Calculated properties

KNaPb2As2 [P3m1] / r²SCAN+rVV10 shifted to the HSE06 gap / refractive index at long wavelengths: 3.45 / electronic permittivity: 11.9 / refractive index at 589 nm: 4.32 / birefringence at long wavelengths: 0.364 / birefringence at 589 nm: 1.161 / onset of direct absorption at 1 per μm: 0.79 eV
rhombohedral CaYbPBr [R3m, no. 160] / r²SCAN+rVV10 / absorption of a small sphere in water (400 to 700 nm): 6.2 μm²/μm³ / absorption of a small sphere in water (700 to 1350 nm): 5.6 μm²/μm³
monoclinic Cs2Ba2PuO6 [C2/m, no. 12] / r²SCAN / mean electron mass: 26.00 electron masses
hexagonal Ni3GaB [P6_3/mmc, no. 194] / r²SCAN / width of hyperbolic range: 0.00 eV / mean interband ε2 from 800 to 2500 nm: 35
trigonal Mg4Nb2O9 [P-3c1, no. 165] / r²SCAN / bulk over shear modulus: 1.99 / longitudinal sound speed: 7.80 km/s / transverse sound speed: 4.28 km/s / mean sound speed: 4.77 km/s / Debye temperature: 643 K / minimum lattice thermal conductivity: 1.9 W/(m K)
GeNb2O6 [Cc] / r²SCAN / mean Bader basin volume (Ge): 17.5 Å³ / mean Bader basin volume (Nb): 9.2 Å³ / mean Bader basin volume (O): 13.1 Å³
orthorhombic YMn2C2 [Fddd, no. 70] / r²SCAN (remark: metallic, and in good metals electrons carry most of the heat) / bulk over shear modulus: 1.79 / longitudinal sound speed: 6.15 km/s / transverse sound speed: 3.48 km/s / mean sound speed: 3.87 km/s / Debye temperature: 504 K / minimum lattice thermal conductivity: 1.4 W/(m K)
monoclinic Pd5Pt2Cu5 [C2/m, no. 12] / r²SCAN / volume: 13.7 Å³ per atom